| formula | system | theory | remark | isotropic Hf-177 hyperfine coupling constant of the atom with the largest spin density, charge state 0 [MHz] |
|---|---|---|---|---|
| oxygen vacancy with incorporated hydrogen near the interface between amorphous HfO2 and the amorphous SiO2 beneath it | 2.0 Å into the amorphous HfO2 from interface 1 | HSE06 | one site in one model; this method missed its lab check | 272.4 |